H interstitial near the interface of SiO2 on both c-plane faces of 4H-SiC (model no. 3), 1.2 Å into the amorphous SiO2 from interface 1, the Si face, (0001), of 4H-SiC against SiO2, bonded to 1 C at charge +1, bonded to 1 Si at charge -1 by TASK (remark: one site in one model; shallow levels aren't counted) → stable charge state in the p-type limit (EF at the top of the 4H-SiC valence band) 1 e, thermodynamically stable charge state with the Fermi level at the 4H-SiC CBM -1 e
surface-hydroxylated α-Al2O3(0001) with bridge-bonded OH at an areal density of 15.3 nm⁻², band of the O-H stretch of weakly hydrogen-bonded OH bonded to two Al (one mode per cell) at the reacting site after the step O-MoCl4* + H2O → O-MoCl3(OH)* + HCl (earlier: MoCl5 binds at O-H and loses Cl as HCl), 1.4 nm² cell by rev-vdW-DF2 (remark: such values missed their lab check in r2SCAN+rVV10; the product may have lower forms) → band position (harmonic approximation) 3670 1/cm
hydroxylated m-HfO2(-111) with 2.3 terminal and 2.3 bridging OH groups per nm², band of the antisymmetric C-H stretch of CH3 bonded to C (3 modes per cell) at the reacting site after the step O-H* + AlEt3 → O-AlEt2* + C2H6, 1.3 nm² cell by DFT-PBEsol (remark: not checked against measurements; the product may have lower forms) → surface-normal component of the infrared intensity per cell 32 km/mol
an extra F atom in amorphous Ru37Ta37N26, in one cell, at the highest saddle of the easiest endless path, with nearby atoms Ta 2.07, Ta 2.13, Ru 2.14, Ru 2.24 Å away, without zero-point energy by DFT (r2SCAN) (remark: not checked against measurements; for H in metallic glasses such barriers are mostly above the measured ones; a learned potential made the glass) → activation energy for permeation per atom relative to F2 gas 0.26 eV, Ea for diffusion 2.99 eV
a-InGaZnO (In:Ga:Zn = 4:1:1), O atom (neighbours Ga at 1.90 Å (which has 4 O), In at 2.23 Å (5 O), In at 2.26 Å (6 O), In at 2.28 Å (6 O); 3.59 Å from the defect) at an O vacancy with one H 4.2 Å away (charge -1; as H on metal; the missing O was bonded to 1 In and 2 Ga; the metals nearest to the vacant site are Zn at 1.7 Å, In at 1.8 Å, In at 2.3 Å, In at 2.4 Å and Ga at 3.5 Å) by LAK ΔSCF on r2SCAN geometries (remark: not checked against measurements; a learned potential made the glass; metals trap two of the electrons, and in HSE06 such forms are almost never as stable as charge +1; without the cell's charged background, about 0.2 eV higher per unit of positive charge) → XPS chemical shift ΔEb of the O 1s level relative to its mean in the defect-free film -0.25 eV
reaction Ni(CH2CHCH)* → Ni* + CH2CHCH* on Ni-terminated δ-Ni2Si(100) (axes b < a < c) precovered with 8.6 SiCl per nm², 1.05 nm² cell by harmonic transition-state theory on r2SCAN+rVV10//rev-vdW-DF2 (remark: the same calculation in rev-vdW-DF2 missed its lab check on clean surfaces' barriers; the layer rearranges into a higher form than its reference, and a lower one may exist; the layer has a lower arrangement that the search missed; the barrier may be far too high, as the path may not begin at the reactant's lowest pose; the saddle has no imaginary mode on a rigid slab) → log10 k_fwd (s⁻¹) at 200 °C -9.1, log10 k_fwd (s⁻¹) at 300 °C -5.2, log10 k_fwd (s⁻¹) at 400 °C -2.5
pristine GaN (10-10) facet, C atom (bonded to 3 C) of intact adsorbed Pt(MeCp)Me3, coverage 1.01 per nm² by PBEsol ΔSCF on r2SCAN+rVV10 geometries (remark: not checked against measurements; partly dissociated, with a bond stretched by over 18%; at best metastable, as a reacted form is lower) → core-level C 1s binding-energy shift (relative to C bonded to 3 C and Pt in gaseous Pt(MeCp)Me3) -1.19 eV
substitutional Pd on the W site in amorphous W50Si20N30, mean over sites by DFT (r2SCAN) (remark: not checked against measurements; a learned potential made the glass; only 1 site gave a value; sites were chosen for an easy hop of the host's atom) → Eb(solute–V_W), neighbouring pair, positive for attraction 0.36 eV, vacancy-hop activation energy relative to W self-diffusion (migration barrier difference minus binding energy) -1.40 eV
clean aluminum (111) surface, ordered monolayer of the carboxylic acid C19H38O2 (R-COOH → RCOO* + ½ H2, R = octadecyl), 4.15 molecules per nm², 2 per cell by optB88-vdW on rev-vdW-DF2 geometries (remark: this kind of calculation missed its lab check; such changes were mostly too negative; noisy by about 0.05 eV; a thicker slab binds a little more weakly) → change in work function after coating (Δφ) -1.53 eV
the gas-phase ion-pair formation e⁻ + GaMe3(py) → GaMe3⁻ + pyridine⁺ + e⁻, py: pyridine by PBE0-D3(BJ)//ωB97X-D3(BJ) (remark: not checked against measurements) → thermochemical threshold at 0 K 9.84 eV
ordered Ga0.875Al0.125As (F-43m), Mo_i, an ordered alloy, with the pure elements as reservoirs by r2SCAN with HSE06 band edges (remark: a lower state may be missing; not checked against measurements) → formation energy with the Fermi level at midgap 3.50 eV, ground-state defect charge for EF − EV = Eg/2 1 e
hydroxylated MgO(111), with 13.1 bridging OH per nm², band of the Si-O stretch of O bonded to three Mg and Si (mixed with the symmetric Mg-O stretch of O bonded to three Mg and Si; one mode per cell) at the reacting site after the step O-H* + SiMe3(NMe2) → O-SiMe3* + HNMe2, 0.9 nm² cell by rev-vdW-DF2 (remark: not checked against measurements; the product may have lower forms) → surface-normal component of the infrared intensity per cell 130 km/mol
α-cristobalite SiO2(101) with 4.9 single silanols per nm², reaction O-H* + SbBr3 → O-SbBr2* + HBr (first ligand exchange), 1.63 nm² cell by r2SCAN+rVV10 → ZPE contribution to the surface reaction barrier Ea, referenced to the adsorbed reactant -0.14 eV, zero-point vibrational contribution to the energy of the activated complex, relative to the separated reactants -0.14 eV, zero-point vibrational contribution to ΔE_ads in the pre-reaction state 0.01 eV, ΔZPE of reaction (separated reactants → separated products) -0.13 eV
Rh(chd)* + O* → Rh(cyclo[CH2CHCHCHCHCH])* + OH* on Rh(211), chd: 1,3-cyclohexadiene by harmonic transition-state theory on RPBE//rev-vdW-DF2 (remark: an adsorbate's ring lies on the surface, and has nearly left its metal) → log10 of the reverse reaction rate per site in s⁻¹ at unit coverages and 300 °C 1.0
Ta2AlC (P63/mmc), Mg migration by the vacancy mechanism, on Al's site, paired with a vacancy of Al by PBEsol on r2SCAN geometries (remark: the same calculation in r2SCAN missed its lab check) → activation energy for diffusion with a frozen-in vacancy concentration 0.87 eV
amorphous InGaZnO4 with 6.9 OH/nm², band of the antisymmetric deformation of CH3 bonded to Sn (4 modes per cell) at the reacting site after the step O-SnMe3* + H2O → O-SnMe2(OH)* + CH4 (earlier: SnMe4 binds at O-H and loses Me as CH4), 1.2 nm² cell by r2SCAN+rVV10 (remark: such values missed their lab check in r2SCAN+rVV10; one small patch, and a learned potential made the glass; the product may have lower forms) → harmonic wavenumber of the lowest mode in the band 1430 1/cm, position of the band's highest-lying mode in the harmonic approximation 1450 1/cm